Simulation summary

BaNiO3 (P63mc)
functional: PBEsol+U
relative permittivity ε_r (electronic contribution, averaged over directions): 6.114
static refractive index n(0) averaged over directions: 2.473

BaSr3Cl4F4 (I4mm)
functional: SG4
relative permittivity ε_r (electronic contribution, averaged over directions): 2.731
static refractive index n(0) averaged over directions: 1.653
birefringence (n_e − n_o): -0.038

Ca2K2I5Br (P1, #1)
functional: DFT (PBEsol)
relative permittivity ε_r (electronic contribution, averaged over directions): 3.224
static refractive index n(0) averaged over directions: 1.795

Mg4ZnCdO6 (C2/m)
functional: PBEsol+U
relative permittivity ε_r (electronic contribution, averaged over directions): 3.927
static refractive index n(0) averaged over directions: 1.982

GaAg2BTe4 (I-4, #82)
functional: DFT (r2SCAN)
remark: doubtful
relative permittivity ε_r (electronic contribution, averaged over directions): 10.18
static refractive index n(0) averaged over directions: 3.191

GaBP2 (Cm, #8)
functional: DFT (PBEsol)
relative permittivity ε_r (electronic contribution, averaged over directions): 10.89
static refractive index n(0) averaged over directions: 3.300

SnCdRbCsCl6 (R3, #146)
functional: DFT (PBEsol)
relative permittivity ε_r (electronic contribution, averaged over directions): 3.949
static refractive index n(0) averaged over directions: 1.987

ordered Ga0.5In0.5P (C2/m, #12)
functional: DFT (r2SCAN)
remark: doubtful
relative permittivity ε_r (electronic contribution, averaged over directions): 11.35
static refractive index n(0) averaged over directions: 3.369

MgSrBaTe3 (Cmcm, #63)
functional: r²SCAN+D3(BJ)-ATM
relative permittivity ε_r (electronic contribution, averaged over directions): 5.440
static refractive index n(0) averaged over directions: 2.332

Ca2PAt (R-3m)
functional: r²SCAN+D3(BJ)
relative permittivity ε_r (electronic contribution, averaged over directions): 5.750
static refractive index n(0) averaged over directions: 2.398
birefringence (n_e − n_o): -0.041

HfLa2O5 (C2/c, #15)
functional: r²SCAN+D3(BJ)-ATM
relative permittivity ε_r (electronic contribution, averaged over directions): 4.311
static refractive index n(0) averaged over directions: 2.076

ScTaO4 (C2/c)
functional: DFT (PBEsol)
relative permittivity ε_r (electronic contribution, averaged over directions): 5.367
static refractive index n(0) averaged over directions: 2.317

SrSb2SnO6 (R3, #146)
functional: DFT (LDA)
relative permittivity ε_r (electronic contribution, averaged over directions): 4.292
static refractive index n(0) averaged over directions: 2.072
birefringence (n_e − n_o): -0.074

AlCuBe2Te4 (I-42m, #121)
functional: GAM
relative permittivity ε_r (electronic contribution, averaged over directions): 8.410
static refractive index n(0) averaged over directions: 2.900
birefringence (n_e − n_o): 0.010

MgCdO2 (R3m), at 4 GPa
functional: DFT (PBEsol)
remark: doubtful
relative permittivity ε_r (electronic contribution, averaged over directions): 4.728
static refractive index n(0) averaged over directions: 2.174

Ag2MgGeS4 (I-42m, #121)
functional: DFT (PBEsol)
remark: doubtful
relative permittivity ε_r (electronic contribution, averaged over directions): 7.072
static refractive index n(0) averaged over directions: 2.659

Nb2BaO6 (C2/m, #12)
functional: DFT (PBEsol)
relative permittivity ε_r (electronic contribution, averaged over directions): 4.224
static refractive index n(0) averaged over directions: 2.055

CdSr2P2 (Cmc21, #36)
functional: DFT (PBEsol)
remark: doubtful
relative permittivity ε_r (electronic contribution, averaged over directions): 9.446
static refractive index n(0) averaged over directions: 3.073

K2AcScSe4 (P2/m)
functional: DFT (PBEsol)
relative permittivity ε_r (electronic contribution, averaged over directions): 5.920
static refractive index n(0) averaged over directions: 2.433

TiAuGa (F-43m)
functional: DFT (PBEsol)
remark: doubtful
relative permittivity ε_r (electronic contribution, averaged over directions): 24.54
static refractive index n(0) averaged over directions: 4.954

TiSn3O8 (Immm)
functional: DFT (r2SCAN)
relative permittivity ε_r (electronic contribution, averaged over directions): 4.664
static refractive index n(0) averaged over directions: 2.159

AlIn3P3As (Amm2, #38), +2.4% biaxial strain in the (010) plane
functional: r²SCAN+D3(BJ)-ATM
remark: doubtful
relative permittivity ε_r (electronic contribution, averaged over directions): 9.604
static refractive index n(0) averaged over directions: 3.099

ordered Mo0.25W0.75O3 (Cm, #8)
functional: DFT (PBEsol)
remark: doubtful
relative permittivity ε_r (electronic contribution, averaged over directions): 5.935
static refractive index n(0) averaged over directions: 2.436

HgAg2SiS4 (I-42m)
functional: DFT (PBEsol)
remark: doubtful
relative permittivity ε_r (electronic contribution, averaged over directions): 8.450
static refractive index n(0) averaged over directions: 2.907

TlGaMgSe2Te2 (C2, #5)
functional: DFT (r2SCAN)
remark: doubtful
relative permittivity ε_r (electronic contribution, averaged over directions): 9.410
static refractive index n(0) averaged over directions: 3.068

K3RbZnAs2 (R3m)
functional: DFT (PBEsol)
remark: doubtful
relative permittivity ε_r (electronic contribution, averaged over directions): 5.149
static refractive index n(0) averaged over directions: 2.269

LiCd2AlSe4 (I-4), at 4 GPa
functional: r²SCAN+D4
relative permittivity ε_r (electronic contribution, averaged over directions): 5.474
static refractive index n(0) averaged over directions: 2.340
birefringence (n_e − n_o): -0.038

ordered Cd0.5Zn0.5Te (Pmc21, #26), +4.5% shear strain between [100] and [001]
functional: DFT (PBEsol)
remark: doubtful
relative permittivity ε_r (electronic contribution, averaged over directions): 8.794
static refractive index n(0) averaged over directions: 2.966

ordered In0.25Al0.75P (Pmm2, #25)
functional: DFT (r2SCAN)
relative permittivity ε_r (electronic contribution, averaged over directions): 7.828
static refractive index n(0) averaged over directions: 2.798

Hf2PbGeO8 (Cmm2)
functional: DFT (PBEsol)
remark: doubtful
relative permittivity ε_r (electronic contribution, averaged over directions): 5.527
directionally averaged lattice thermal conductivity κ_L at 300 K: 9.342 W m-1 K-1
average κ_L at 300 K (isotopically pure): 9.377 W m-1 K-1
static refractive index n(0) averaged over directions: 2.351

Cd5PbTe6 (R3, #146)
functional: DFT (r2SCAN)
relative permittivity ε_r (electronic contribution, averaged over directions): 7.613
static refractive index n(0) averaged over directions: 2.759

BiNaS2 (I41/amd, #141)
functional: DFT (PBEsol)
remark: doubtful
relative permittivity ε_r (electronic contribution, averaged over directions): 17.38
static refractive index n(0) averaged over directions: 4.169